Crystal; Space group; System; Functional; Remark; Result; measured
rhombohedral Hg4ZnSSe4; R3m, rhombohedral; -; PBEsol; without LO-TO splitting; highest phonon wavenumber at q = 0 (without LO–TO splitting) 258 cm^-1; -
orthorhombic Y3C; Immm, orthorhombic; -; r2SCAN; -; average volume per atom 25.9 Å³/atom; -
3R-indium monoselenide; -; [1-100] axis strained by -3%, remaining dimensions unchanged; GW (G0W0 from HSE06); -; computed electronic band gap 1.82 eV; unstrained InSe (γ, R3m): band gap 1.25 eV (single crystal, 298 K, PL peak energy, exfoliated multilayer flake about 20 nm thick, photoluminescence)
monoclinic Li2MgThTe4; P2/m, monoclinic; -; PBEsol; -; elastic Debye temperature θ_D 197.0 K; -